{"formula": "K4Y2Sb2Se7I", "sg": "P1", "case": "middle pair", "xc": "r²SCAN", "minimum I–I separation [Å]": 4.734}